We ran r2SCAN+rVV10 on HfO2 in the polar orthorhombic Pca2_1 structure with La replacing 6.25% and Ce replacing 3.12% of the cations, charge-balanced by vacancies on 1.56% of the O sites (stress-free, one quasi-random Hf29La2CeO63 cell, single domain, axis 1 the long one and 3 along the polarization as counted from fluorite) (remark: not checked against measurements) and found that its elastic constant C11 is 363 GPa, its elastic constant C22 is 373 GPa, its elastic constant C33 is 377 GPa, its elastic constant C23 is 130 GPa, its elastic constant C13 is 116 GPa and its elastic constant C12 is 142 GPa.

We ran harmonic transition-state theory on r2SCAN+rVV10//rev-vdW-DF2 on the bimolecular surface reaction of MoF6 and BH2 adsorbates to MoF5 and BH2F adsorbates on the (110) face of molybdenum (remark: the same calculation in rev-vdW-DF2 missed its lab check on barriers; the path may rise further; only an estimate, as no saddle converged; further bonds break past the saddle) and found that its log10 of the reverse rate coefficient in s⁻¹ per surface site at 300 °C, for unit coverages of the reacting species is 0.0.

We ran transition-state theory on HSE06-D3(BJ)//r2SCAN+rVV10 on trihydrido(trimethylamine)aluminium adsorbed on methylated amorphous SiO2 (a model of SiOCH), with 2.8 Si-CH3 and 1.4 OH per nm² (1.45 nm² cell, gas at 10 Pa) (remark: not checked against measurements; one patch of a glass that a learned potential made; the slab may have a lower form) and found that its log10(equilibrium coverage) of the molecularly adsorbed species at 250 °C, as a fraction of sites and with reactions neglected is -4.9.

When gaseous MoOCl(NH2)⁺ (doublet, cation of: amidochlorooxomolybdenum) is calculated with ωB97X-D3(BJ), the Mo partial atomic charge (Hirshfeld) is 1.04 e, the O partial atomic charge (Hirshfeld) is -0.19 e, the Cl partial atomic charge (Hirshfeld) is -0.01 e, the sum of Hirshfeld atomic charges in the amido ligand is 0.16 e, the Hirshfeld spin population on the Mo atom is 0.97 and the Hirshfeld spin population on the O atom is -0.01.